Simulation summary

ordered MoS0.5Te0.5Se (space group Pm) | revTPSS (remark: doubtful: it includes the strain energy of another functional's geometry) | energy of mixing from Mo2STe3 and Mo2SSe3 in the Pm structure: -11.73 meV/atom
SnZnO2 (space group P-1) | DFT-HSE06 | computed band gap: 2.2 eV